crystal	space group	case	method	result
Ba2MnTl2O6 (barium manganese thallium oxide)	I4/mmm	-	PBE+U	lattice constant a 3.983 Å; lattice constant c 22.95 Å
Au2PbS3 (gold lead sulfide)	Cc	+0.5% uniaxial strain along [010]	PBE	lattice constant a 7.782 Å; lattice constant b 16.15 Å; lattice constant c 6.702 Å; density 5.500 g/cm³; mean distance to the nearest neighbour 2.380 Å; shortest distance from Au to its first shell of neighbours 2.296 Å